Calculations on ordered Sc0.5In0.5N (#166) (-3% uniaxial strain along [0001]) with revPBE (remark: doubtful: it includes the strain energy of another functional's geometry) yield an E(ε) − E(0) of 23.09 meV per atom. With PET-OMat-S (machine-learned potential), we obtain for Fe3In2 intermetallic (#166) (+1% biaxial strain in the (0001) plane) an E(ε) − E(0) of 2.073 meV per atom and an average in-plane stress (σxx + σyy)/2 (tensile > 0) of 2.006 GPa. With r²SCAN, we obtain for wurtzite BAs (P63mc) (+2.4% biaxial strain in the (0001) plane) an E(ε) − E(0) of 18.32 meV per atom and an average in-plane stress (σxx + σyy)/2 (tensile > 0) of 8.583 GPa. With PET-OMat-S (machine-learned potential), we obtain for monoclinic barium bismuth oxide (#12) (+3.38% shear strain between [100] and [010]) an E(ε) − E(0) of 2.313 meV per atom and a shear stress σs of 1.352 GPa.